## Al4Ca in I4/mmm, 0.2 at.% excess Al
PBEsol + transition-state theory with r2SCAN vibrations results
remark: the same calculation in r2SCAN missed its lab check on diffusion in compounds; a lower path may exist
Arrhenius activation energy at 300 °C of the net-transport (not tracer) diffusivity of Al (along c): 0.72 eV
log10 of the net-transport (not tracer) diffusivity of Al in cm²/s at 100 °C (along c): -12.2
log10 of the net-transport (not tracer) diffusivity of Al in cm²/s at 300 °C (along c): -8.8
log10 of the net-transport (not tracer) diffusivity of Al in cm²/s at 400 °C (along c): -7.8

## amorphous Al$_2$O$_3$ with 7.2×10¹⁴ OH/cm², reaction O-H* + MoCp2H2 → O-MoH2(C5H5)* + CpH (MoCp2H2 = bis(cyclopentadienyl)dihydridomolybdenum) at a full inhibitor layer of bis(dimethylamino)dimethylsilane (bound by SiMe2(NMe2)2 + H* → SiC4H12N* + C2H7N; 1.8 per nm²), lateral cell area 1.11 nm², under 10 Pa of gas
transition-state theory on HSE06-D3(BJ)//r2SCAN+rVV10 results
remark: not checked against measurements; one patch of a glass that a learned potential made; the slab has a lower form; with estimated vibrations
Arrhenius activation energy of the reaction from the adsorbed state (250 °C): 2.56 eV
log10 of the rate constant of the reaction from the adsorbed state in s⁻¹ (250 °C): -12.4
log10 of the reverse rate constant in s⁻¹ (250 °C): 6.7
log10 of the reaction probability per collision (250 °C): -24.4

## (211) trimolybdenum silicide surface in No. 223, outer planes as cut: Mo2/Mo2/Mo2Si2/Mo2 at depths of 0.0/1.0/1.5/2.0 Å
optB88-vdW//rev-vdW-DF2 results
remark: not checked against measurements
surface energy (at mid-range chemical potentials): 3.1 J/m2

## (110) surface of molybdenum with a 2×1 superstructure of oxygen in threefold hollows at half-monolayer coverage, C atom (in C5MoO5; bonded to O and Mo, and to Mo of the surface) of reacted Mo(CO)6 (split into C5MoO5 (on Mo and O) and CO (on Mo)), at a coverage of 0.89/nm²
r2SCAN ΔSCF on r2SCAN+rVV10 geometries results
remark: its lab check passed, but had no case like this; other products may be lower
core-level C 1s binding energy (from the Fermi level, calibrated to one measured line): 285.63 eV

## aqueous cleavage of the Sn-O bond of Sn(CH3)(OH)2-OSn(OH)2CH3 (a cluster model of a tin-oxo resist) by H2O2 (keeping its O-O bond), plus 3 explicit H2O, etchant conc. 1 M, route beginning with attachment of the incoming group to the metal
ωB97M-V/SMD//B3LYP-D4 results
remark: this method missed its lab check; the metal has fewer neighbors than in many solids, so may react far more easily than its film; the metal may hold too few waters; ωB97M-V's barriers on metals are below measured ones; forms with a further bridge, which can be much lower, were left out
gas-phase electronic part of the Gibbs energy barrier at 25 °C: 84.9 kJ/mol
continuum solvation part of the Gibbs energy barrier at 25 °C: -40.6 kJ/mol
zero-point part of the Gibbs energy barrier at 25 °C: -17.6 kJ/mol
thermal enthalpy part of the Gibbs energy barrier at 25 °C: -2.9 kJ/mol
entropic (-TΔS) part of the Gibbs energy barrier at 25 °C: 5.6 kJ/mol

## OH-covered amorphous SiO$_2$ (4.1 nm⁻²), etch step (*O)2Si(OH)2 + HF(g) → (*O)2SiF(OH) + H2O(g) (HF replacing OH, with a neighbouring group of the surface as the proton's relay), one Si at the site coordinated before the step to O at 1.60, 1.63, 1.64 and 1.64 Å, 1.45 nm² simulation cell
transition-state theory on HSE06-D3(BJ)//r2SCAN+rVV10 results
remark: r2SCAN+rVV10 missed its lab check on barriers; one patch of a glass that a learned potential made; one site of one small amorphous model; the surface is metastable, as it has a lower form
log10 of the rate of crossing the barrier in s⁻¹ (from the gas at 1 Torr, per free site, 250 °C): -0.4
log10 of the rate of crossing the barrier in s⁻¹ (from the gas at 1 Torr, per free site, 600 °C): 0.4
log10 of the rate constant of crossing the barrier in s⁻¹ (from the adsorbed state, 25 °C): -4.0
log10 of the rate constant of crossing the barrier in s⁻¹ (from the adsorbed state, 250 °C): 2.5
log10 of the rate constant of crossing the barrier in s⁻¹ (from the adsorbed state, 600 °C): 5.9

## gas-phase reaction SbCl2(NCO) → SbCl2 + NCO
r2SCAN-D4//PBE0-D3(BJ) results
remark: not checked against measurements
bond dissociation enthalpy at 298 K: 316.7 kJ/mol

## F atom loss from gaseous FSO$_3$H to form SO$_2$(OH), parent molecule: fluorosulfonic acid
B2GP-PLYP-D3(BJ)//ωB97X-D3(BJ) results
remark: not checked against measurements
bond dissociation energy at 0 K: 4.42 eV